First-principles data

Calculations on ZrNbWPd (space group Immm) (ε_[010] = +2%, uniaxial) with r²SCAN yield a longest distance from Pd to its first shell of neighbours of 3.385 Å and a mean transverse strain of -0.642 %. Calculations on SrPdPt<sub>2</sub>O<sub>6</sub> (space group Cmmm) (+4.5% isotropic strain within the (100) plane) with r²SCAN yield a longest distance from Pd to its first shell of neighbours of 2.061 Å and a strain normal to the (100) plane of -3.401 %. With r²SCAN+rVV10, we obtain for PdSeO<sub>3</sub> (space group P2<sub>1</sub>/m) (-0.8% isotropic strain within the (001) plane) a longest distance from Pd to its first shell of neighbours of 2.020 Å. With r²SCAN, we obtain for PdAgO<sub>2</sub> (space group Pmmm) (+1% isotropic strain within the (001) plane) a longest distance from Pd to its first shell of neighbours of 2.011 Å and a strain normal to the (001) plane of -0.949 %. Calculations on PdSbAs (space group Pmn21) (+0.8% biaxial strain in the (001) plane) with r²SCAN yield a longest distance from Pd to its first shell of neighbours of 2.680 Å and a strain normal to the (001) plane of -0.476 %.